First-principles data

With rev-vdW-DF2, we obtain for cleavage of RuCl₄* into RuCl₃* + Cl* on a RuAl(100) slab terminated by Al and pre-covered by 2.8 CH₃CH(CH₂)CH₃ per nm² (lateral cell area: 1.07 nm²) a TS Ru···Cl distance (bond cleavage) of 3.04 Å, a modulus of the imaginary harmonic frequency of the transition structure on a rigid slab of 111 cm⁻¹, a net adsorbate charge at the transition state from Bader analysis of -2.96 e and a ΔE_ZPE‡ for the forward reaction of -0.02 eV.
With rev-vdW-DF2, we obtain for RuCl₂(CO)₃* dissociation to RuCl(CO)₃* + Cl* on H/Ru(0001) with 9.8 H atoms/nm² (lateral cell area: 1.02 nm²) a TS Ru···Cl distance (bond cleavage) of 3.02 Å, a modulus of the imaginary harmonic frequency of the transition structure on a rigid slab of 79 cm⁻¹, a net adsorbate charge at the transition state from Bader analysis of -0.82 e and a ΔE_ZPE‡ for the forward reaction of -0.01 eV.